Simulation summary

Q: What does PBE+D3(BJ) give for a sheet of ordered PtSSe0.5Te0.5 in P3m1 (1 layer) (remark: doubtful)?
A: The ionisation energy is 5.8 eV.

Q: What does r2SCAN+D3(BJ) give for a sheet of portlandite CaH2O2 (3 layers)?
A: The ionisation energy is 5.1 eV.

Task: estimate the MACE-MPA-0 (machine-learned potential) result for a neutral vacant Mo site (Va_Mo) (site 1 of 2) in Mo3RuSi8 in Cmmm (24-atom cell, from the pure elements).
Answer: E_f 1.9 eV

Q: What does DFT-PBEsol give for a sheet of ordered Pb3Sn0.5Ge0.5I8?
A: The ionisation energy is 5.9 eV.

Task: estimate the DFT-PBE result for a (110) film of NaLiGaH2 (about 8 Å thick (on the ordered crystal's own axes), with Rb for the outermost Na).
Answer: calculated band gap 0.0 eV

Task: estimate the DFT-HSE06 result for a (10-10)-oriented surface of wurtzite cadmium selenide (7.6 Å film).
Answer: calculated smallest valence-to-conduction band gap at the same k-point 2.212 eV
In the lab, bulk CdSe (P63mc) shows a band gap of 1.7 eV (bulk).

Q: What does DFT-PBE give for O substituting for N in In4NPAs2 in P1 (1 in 4)?
A: The substitution energy E_sub is -2.9 eV.

Task: estimate the PBE+D3(BJ) result for a neutral Te vacancy (site 1 of 8) in W3MoTe8 in Pm (24-atom cell, from the pure elements).
Answer: E_f 2.5 eV